DFT results

| Crystal | Method | Remark | Energy change of the surface reaction, each species adsorbed on its own [eV] |
|---|---|---|---|
| CH₂CHCH(CH₂)O* dissociation to CH₂CHCHCH₂* + O* at the (100) surface of rhodium | rev-vdW-DF2 | not checked against measurements | -0.77 |